First-principles data

Within PBE0-D3(BJ)//ωB97X-D3(BJ), the reaction MnCl(CO)2(g) + e⁻ → Mn(CO)2(g) + Cl⁻(g) (remark: not checked against measurements) is found to have a thermochemical threshold energy at 0 K of 0.60 eV.

hexagonal Si3N4 in P63/m (β-Si3N4 structure, uniaxial compression along [0001], all other stress components relaxed) was studied in r²SCAN (remark: past the first instability in r2SCAN), where its strain energy (at 12% compressive strain) equals 316.4 meV/atom, its strain energy (at 14% compressive strain) equals 449.0 meV/atom, its strain energy (at 16% compressive strain) equals 612.4 meV/atom, its strain energy (at 18% compressive strain) equals 810.6 meV/atom, its strain energy (at 20% compressive strain) equals 1048.4 meV/atom and its strain energy (at 22% compressive strain) equals 1330.8 meV/atom.

An O atom (neighbours Zn at 1.95 Å (which has 3 O), Zn at 1.98 Å (4 O), In at 2.09 Å (5 O), In at 2.13 Å (6 O); 2.78 Å from the defect) at an O vacancy (charge 0; the missing O was bonded to 2 In and 2 Zn; nearest metals Zn at 1.6 Å, In at 2.0 Å, Zn at 2.2 Å, In at 2.6 Å and Zn at 2.7 Å) in amorphous oxide of In and Zn in the atomic ratio 1:3 was studied in r²SCAN (remark: such values missed their lab check; a learned potential made the glass; it may ionize in a larger cell), where its quadrupole coupling C_Q of ¹⁷O equals 4.23 MHz and its field-gradient asymmetry η equals 0.39.

Within HSE, a Si dangling bond (backed by two Si and one Ge) with added F near the interface of HfO2/SiO2 on Si0.5Ge0.5(001) strained to Si (0.6 Å deep in Si0.5Ge0.5, from interface 1 at its top (001) face bordering SiO2) (remark: one site in one model) is found to have a net spin moment (charge state 0) of 0.00 μB, a length of the F atom's shortest bond, to Si (charge state 0) of 1.61 Å and an intrinsic atomic orbital (IAO) charge of the F atom (charge state 0) of -0.54 e.

Within LDA on r2SCAN+rVV10 geometries, the 180° domain wall on (11-20) in wurtzite Al0.958Sc0.042N (the armchair inversion boundary, one random arrangement of 240 sites) (remark: not checked against measurements) is found to have a wall energy of 291 mJ/m² and a mean barrier for the wall to move one step, held flat of 281 mJ/m².

Within HSE06+rVV10 on r2SCAN+rVV10 geometries, one Rh atom on free-standing monolayer h-BN with a single B vacancy, at 4% biaxial tension (remark: the same calculation in r2SCAN+rVV10 missed its lab check) is found to have a binding energy (at its deepest site, against the free atom, positive if bound) of 8.44 eV, an energy relative to the free atom (at the transition state for passing through) of -6.87 eV, an energy relative to an adatom on the pristine sheet (at its deepest site) of -7.21 eV and an energy relative to an adatom on the pristine sheet (at the transition state for passing through) of -5.63 eV.

the insertion SiH(CH3)3(g) + SiHCl(g) → CH3Si(CH3)2SiH2Cl(g) was studied in ωB97X-D3(BJ), where its reaction entropy at 298 K and 1 bar equals -157.6 J/(mol K) and its zero-point contribution to the reaction enthalpy equals 9.7 kJ/mol.

Within r²SCAN, a Ga atom (bonded to 4 O; 3.58 Å from the defect) at an O vacancy holding one H (charge +1; as H on metal; the missing O was bonded to 1 In and 2 Ga; nearest metals Ga at 1.7 Å, In at 2.2 Å, Ga at 2.8 Å, In at 3.4 Å and Ga at 3.6 Å) in amorphous oxide of In and Ga in the atomic ratio 1:1 (remark: such values missed their lab check; a learned potential made the glass; includes a lasting rearrangement of the glass) is found to have a quadrupole coupling C_Q of ⁷¹Ga of -13.9 MHz and a field-gradient asymmetry η of 0.86.